{"formula": "ThNb3O9", "sg": "P2_1/m", "xc": "DFT (r2SCAN)", "ħω_p [eV]": 0.39, "rms band velocity at the Fermi level [×10⁵ m/s]": 0.97, "figure of merit ρ0λ [×10⁻¹⁶ Ω m²]": 395, "ħω_p,min [eV]": 0.22, "maximum Drude plasma frequency [eV]": 0.54, "ρ0λ along the best axis [×10⁻¹⁶ Ω m²]": 267}